MACE-MPA-0 (machine-learned potential) gives Ca4CuAg3Co2O4S4 (C222) (remark: doubtful: the cell and its end members may not have kept one structure) an excess enthalpy over a mechanical mixture of I4/mmm Ca2Cu2CoO2S2 and I4/mmm Ca2Ag2CoO2S2 of 10.54 meV per atom.